Simulation summary

When ordered Mg0.25Cd0.75O (P-43m, #215) is calculated with GGA-PBEsol, the CdO–MgO mixing energy (F-43m endmembers as reference) is 1.081 meV per atom.

When ordered Mg0.5Cd0.5O (P-4m2, #115) is calculated with PW91 (remark: doubtful: it includes the strain energy of another functional's geometry), the CdO–MgO mixing energy (F-43m endmembers as reference) is 4.279 meV per atom.